Simulation summary

When La2Be2GeO7 (space group P-421m) is calculated with r2SCAN+U ΔSCF, scaled to measurement, the estimated E_abs (Ce³⁺, lowest 4f→5d) is 3.51 eV. When Hf2Co3Ni4(001) surface (space group C2/m) is calculated with r²SCAN, the r²SCAN adsorption energy of O is -1.415 eV. We ran r²SCAN on α-MgAgSb and found that its theoretical density is 6.29 g/cc, its formation energy ΔE_cp relative to the most competing phases is 24 meV/atom and its cohesive energy of the solid is 2.63 eV atom⁻¹. We ran r2SCAN+rVV10 on CsNa2F3 (space group Immm) and found that its theoretical density is 3.86 g/cc, its formation energy ΔE_cp relative to the most competing phases is 29 meV/atom and its cohesive energy of the solid is 3.88 eV atom⁻¹. We ran the study of a defect (r2SCAN+rVV10, against HSE06's band edges, with one trapped carrier's self-interaction removed) on a substitutional Li impurity at the Mg site (LiMg) in Mg2CdSeS2 (space group Cmc21) and found that its defect formation energy (DFE) with E_F at the center of the band gap, under defect-favoring growth conditions is 0.22 eV. We ran r²SCAN on Sc5MgAl3 (space group P63/mcm) and found that its Wulff shape elongation is 1.03, its flatness of the minimum-surface-energy crystal shape is 1, its fractional area of the dominant set of symmetry-equivalent faces on the Wulff polyhedron is 47 %, its Wulff-averaged surface energy is 1.37 J/m^2, its ΔE_f (5 nm particle) is -0.131 eV atom⁻¹ and its sphericity of the Wulff shape is 0.95. We ran r²SCAN on Ba3Cu4As4 (space group Immm) and found that its theoretical density is 6.62 g/cc, its formation energy ΔE_cp relative to the most competing phases is 143 meV/atom, its cohesive energy of the solid is 3.65 eV atom⁻¹ and its D(E_F) is 0.13 per eV per atom. When Sc5SeS4 (space group R-3m) is calculated with r2SCAN+rVV10, the compression modulus is 105 GPa. When Zr6CN2(110) surface (space group P42/mnm) is calculated with r²SCAN, the specific surface energy is 2.16 J/m^2. When Co4Ta2O9 (space group P-3c1) is calculated with r²SCAN, the calculated VBM–CBM gap is 1.06 eV. We ran r²SCAN on Li24CrNb7O32 (space group Cm) (remark: the magnetic order is undecided) and found that its maximum magnetic moment on an individual atom is 0.82 μ_B, its μ_0M_s is 0.02 T and its energy of the lowest non-ferromagnetic order relative to the ferromagnetic state is 0.0 meV per magnetic atom. When Tm2SnTe (space group I41/amd) is calculated with HSE06, the cell volume per atom is 28.6 A^3/atom. We ran r2SCAN+U on NiTiTeO6(100) surface (space group P42nm) and found that its specific surface energy is 1.20 J/m^2. When stannite-type CuZn2InSe4 is calculated with the study of doping limits (r2SCAN, against HSE06's band edges), the n-type doping limit (E_CBM − E_F) is 0.17 eV, the lowest Fermi level attainable by p-type doping, referenced to the VBM is 0.30 eV and the lower of the n-type and p-type doping limits is 0.17 eV. We ran r²SCAN on CoAg24Sn7 (space group Imm2) (remark: the magnetic order is undecided) and found that its maximum magnetic moment on an individual atom is 2.16 μ_B, its μ_0M_s is 0.04 T and its absolute DOS spin polarization at E_F is 8 %. When Th4C3 (space group R-3m) (non-spin-polarized) is calculated with r2SCAN+D4, the theoretical density is 11.10 g/cc and the D(E_F) is 0.465 per eV per atom.